DFT results

1. In₃Ga₃P₂Sb₄ (P2, No. 3): PBE calculated energy of the lowest unoccupied state relative to the highest occupied state 0.045 eV
2. bct C (I4/mmm, No. 139), Cᵢ (q = 0) defect, supercell of 32 atoms: HSE06 calculated energy of the lowest unoccupied state relative to the highest occupied state 1.498 eV
3. Y2Sc3AlN6 (Cm), neutral N vacancy (next to 1 Al), 36-atom cell: PBEsol calculated energy of the lowest unoccupied state relative to the highest occupied state 0.000 eV
4. Ag₂PdO₂ (Immm, No. 71), Ag_Pd (q = 0) defect, supercell of 35 atoms: WC calculated energy of the lowest unoccupied state relative to the highest occupied state 0.000 eV
5. ordered Sb₂Se₀.₅Te₂.₅ (P1̄, No. 2), Hᵢ (q = 0) defect, supercell of 30 atoms: rev-vdW-DF2 calculated energy of the lowest unoccupied state relative to the highest occupied state 0.000 eV
6. ordered Cd₀.₅Hg₀.₅I₂ (P4̄m2, No. 115), V_Cd (q = 0) defect, supercell of 24 atoms: HSE06@PBE calculated energy of the lowest unoccupied state relative to the highest occupied state 1.473 eV
7. NbAs₂ (C2/m, No. 12): rSCAN calculated energy of the lowest unoccupied state relative to the highest occupied state 0.000 eV
8. W2SSe3 (P3m1), N substituting for Se (site 2 of 3), 1 in 12: optB88-vdW calculated energy of the lowest unoccupied state relative to the highest occupied state 0.000 eV
9. ε-InSe (P-6m2), neutral In vacancy (site 2 of 2), 32-atom cell: LDA calculated energy of the lowest unoccupied state relative to the highest occupied state 0.000 eV
10. WCrSe₄ (P6̄m2, No. 187), V_Se (q = 0) defect (next to 3 Cr), supercell of 24 atoms: r2SCAN (remark: doubtful: the moment doesn't fit the electron count, so bands are partly filled on this k-mesh) calculated energy of the lowest unoccupied state relative to the highest occupied state 0.000 eV
11. Hg4Te3Se (P-43m): PBEsol calculated energy of the lowest unoccupied state relative to the highest occupied state 0.000 eV
12. In₂Ga₅As₇ (P1, No. 1): LDA calculated energy of the lowest unoccupied state relative to the highest occupied state 0.000 eV
13. rock-salt CdS, Ag_Cd defect, 1 out of 16: PBEsol calculated energy of the lowest unoccupied state relative to the highest occupied state 0.000 eV
14. Ru₄Pb₃Si (R3, No. 146), V_Si (q = 0) defect, supercell of 32 atoms: PBEsol (remark: doubtful: the moment doesn't fit the electron count, so bands are partly filled on this k-mesh) calculated energy of the lowest unoccupied state relative to the highest occupied state 0.000 eV
15. InAl₅N₆ (P3m1, No. 156), O_N defect (site 2 of 6), x_O = 16.7%: r2SCAN calculated energy of the lowest unoccupied state relative to the highest occupied state 0.000 eV
16. cubic Na₃SbSe₄: PBE0@PBE calculated energy of the lowest unoccupied state relative to the highest occupied state 2.525 eV